Computed values

compound & symmetry & method & θ$_{D}$ from the mean sound velocity [K] \\
\hline
TiMo3 & Immm & DFT (r2SCAN) & 415.6 \\
Sn$_{4}$Ni$_{4}$Cu$_{6}$AgIn & C2/m, #12 & PET-OMat-S (machine-learned potential) & 242.4 \\
Ga$_{4}$Si$_{2}$SeS & I$\bar{4}$, #82 & DFT (r2SCAN) & 362.2 \\
Al$_{3}$Co$_{3}$Ru$_{3}$ZrHf$_{2}$ & Imm2, #44 & DFT (r2SCAN) & 468.8 \\
HfBaP$_{2}$ & C2/m, #12 & DFT (PBEsol) & 302.2 \\
Ga$_{5}$P$_{2}$As$_{2}$Sb & C2, #5 & MACE-MPA-0+D3(BJ) (machine-learned potential) & 327.7 \\
Mg6Se2STe3 & P31m & DFT (r2SCAN) & 233.4 \\
Ca$_{2}$PoTe & P4/mmm, #123 & DFT (r2SCAN) & 223.8 \\